First-principles data

Crystal, Case, Theory, Remark, d_min(C–C) [Å], max. C-C bond distance [Å], Interatomic distance between bonded C and Ru atoms [Å], Vertical distance above the highest heavy atom of the adsorbate-free surface [Å]
amorphous Al2O3 surface at a coverage of 7.2 OH per nm², "C atom (in a molecule with no bond to the surface; bonded to 3 C and Ru; one of 3 alike) of intact adsorbed (2,4-dimethylpentadienyl)(ethylcyclopentadienyl)ruthenium, adsorbed at an areal density of 0.90/nm²", r2SCAN+rVV10, "one small patch, and a learned potential made the glass; the surface is metastable, as it has a lower form", 1.43, 1.50, 2.17, 1.7